Calculated properties

crystal  symmetry  system  functional  result
trigonal ordered Zr₀.₂₅Ti₀.₇₅S₁.₇₅Se₀.₂₅  P3m1  in the unit cell of ZrSn₃S₇Se  r2SCAN+rVV10  mean distance to the nearest neighbour 2.516 Å; mean distance from the Ti site to its 6 nearest neighbours 2.507 Å
triclinic BaAl₂SiSe₆  P1  biaxially strained by -1.2% in the (010) plane  evGW0@PBEsol  calculated band gap 3.53 eV